DFT results

At the DFT (LDA) level, hcp aluminum (P6<sub>3</sub>/mmc, No. 194) (under uniaxial strain of -0.8% in the [0001] direction) shows a density of states within about 0.2 eV of the Fermi level of 0.406 states/eV per atom, a mean Fermi velocity of 15.06 10⁵ m/s, an energy relative to the unstrained cell of 0.309 meV/atom and a uniaxial stress, positive in tension of -1.080 GPa.

At the r2SCAN+D3(BJ)-ATM level, NaPtPO4 (I4/mcm) shows a static dielectric constant of 6.5.

According to DFT-PBEsol, trigonal As<sub>2</sub>CaCu<sub>2</sub> (P-3m1, No. 164) (remark: without LO-TO splitting) has a highest zone-center phonon frequency of 228 cm-1.

At the DFT-r2SCAN level, V3C4 (Immm) (on the lattice of V3B4) shows a calculated band gap of 0.00 eV.